{"compound": "trigonal Ga4TeSe2S", "space_group": "P3m1", "method": "PBE0", "calculated E_g [eV]": 1.91}